According to vdW-DF-cx, a neutral Fe vacancy in LiMgFeO3 in C2 (36-atom cell, from the pure elements) (remark: doubtful: it includes the strain energy of another functional's geometry) has a defect formation enthalpy ΔHf of 2.25 eV.
According to r2SCAN+D3(BJ), a nanosheet of trigonal BSe in P-3m1 (2 ML) (remark: doubtful: the cell may not be fully relaxed) has a VBM depth below vacuum of 5.40 eV.
At the r²SCAN level, Ag incorporated on the Fe sublattice in naquite (FeSi) (1 in every 32 substituted) shows a length of lattice vector a of 4.456 Å, a mean distance between the dopant and its 13 nearest neighbours of 2.628 Å and a relative change in mean atomic volume of 3.624 %.
According to r2SCAN+SOC, a neutral Al vacancy (next to 6 Al, 2 Cu and 4 Ta) in Ta2CuAl5 in P4/mmm (32-atom cell) has a near-Fermi-level density of states (DOS, window half-width ≈ 0.4 eV) of 0.455 states/eV per atom.
At the M08-SO level, W substituting for Nb in Rb2NbSeCl5 in I4mm (1 in 4) (remark: doubtful) shows a calculated largest energy gap near the Fermi level of 4.866 eV.
According to r2SCAN+rVV10, a film with its surfaces parallel to the (110) planes of TiRu (approximately 9 Å thick, with Al on the outermost Ti sites) has a near-Fermi-level density of states (DOS, window half-width ≈ 0.2 eV) of 0.499 states/eV per atom.
At the TM level, orthorhombic Mn3Al3SiGe2 in Fmm2 shows a formation enthalpy of -0.37 eV per atom.
At the PBEsol level, the tetragonal SrFeCoSi2 (100) surface in I-4m2 (t_film = 7.9 Å) shows a WF of 3.98 eV.
At the PBEsol level, tetragonal Zr4PtCu in P4/mmm shows an average volume per atom of 19.2 Å^3/atom.
At the r²SCAN level, a neutral Hf vacancy in orthorhombic Hf2WIrO8 in Cmmm (24 atoms per supercell) (remark: doubtful) shows a net μ_spin per cell of 2 μB and a largest on-site spin moment of 0.835 μB.
According to HSE06, the tetragonal Nb3Au (110) surface in P4/mmm (t_film = 4.8 Å) has a WF of 4.25 eV.
At the r²SCAN level, Cd substituting for Sc in ScGaAlInN4 in Pm (1 in 4) shows a net μ_spin per cell of 1 μB and a largest on-site spin moment of 0.407 μB.
At the r²SCAN level, P incorporated on the C sublattice in B1 NbC (1 in every 27 substituted) (remark: doubtful) shows a ΔE_sub of 1.40 eV.
According to r2SCAN+D3(BJ), a nanosheet of rhombohedral AcFBrI in R3m (1-layer slab) has a hole effective mass (harmonic mean over directions) of 0.727 m_0.
According to rev-vdW-DF2, monoclinic Zr3S2Se3Te in Cm has a calculated energy gap of 0.00 eV.
According to MS-PBEl, the cubic LiMoOsAl (110) surface in F-43m (t_film = 6.4 Å) has a near-Fermi-level density of states (DOS, window half-width ≈ 0.2 eV) of 0.860 states/eV per atom.
According to PET-MAD-S 1.6 (machine-learned potential), the trigonal Y3AsS2 (11-20) surface in P-3m1 (t_film = 9.8 Å) has a surface energy per unit area of 1.25 J m⁻².
At the r²SCAN level, substitutional Pd in hcp Ag in P6_3/mmc (1 in every 36 substituted) shows a length of lattice vector a of 2.898 Å, a lattice parameter c of 4.751 Å, a mean distance between the dopant and its 12 nearest neighbours of 2.885 Å and a relative change in mean atomic volume of -0.442 %.
At the HSE06 level, the monoclinic Ca2W2N5 (001) surface in C2/m (t_film = 11.4 Å) shows a WF of 2.62 eV.
According to r2SCANh, rhombohedral Ge2O3 in R-3 has an E_onset (α = 10 μm⁻¹) of 4.585 eV, a reflectance R at λ = 589 nm of 11.69 %, a refractive index at a wavelength of 589 nm of 2.039, a k (589 nm) of 0.000, a refractive index at a wavelength of 193 nm of 1.976 and a k (193 nm) of 0.737.
At the r²SCAN level, tetragonal CuIn in I4/m shows a near-Fermi-level density of states (DOS, window half-width ≈ 0.2 eV) of 0.334 states/eV per atom.
According to evGW0@r2SCAN, rhombohedral Sr3TaNbO8 in R3m has a median of the optical transition energies of 10.43 eV.
At the PBEsol level, a neutral Ca vacancy in tetragonal CaMnAsH in P4/nmm (vs. pure elements, 32 atoms/cell) shows a defect formation enthalpy ΔHf of 4.12 eV.
According to SevenNet-0 (machine-learned potential), a neutral Ga vacancy in Ca2AuGa in P4/mmm (32-atom cell, from the pure elements) has a defect formation enthalpy ΔHf of 0.69 eV.